First-principles data

Task: estimate the r2SCAN meta-GGA result for Re₂AuPdN₄ (P3̄m1).
Answer: mean atomic volume 11.4 Å3/atom

Task: estimate the HSE06 hybrid DFT result for Ga₃LiO₂N₂ (Pmc2₁).
Answer: mean atomic volume 11.1 Å3/atom

Task: estimate the r2SCAN meta-GGA result for PtHgO₂ (P2₁/c).
Answer: mean atomic volume 15.0 Å3/atom

Task: estimate the r2SCAN meta-GGA result for Zr₁₁ScN₁₆ (Pm).
Answer: mean atomic volume 11.7 Å3/atom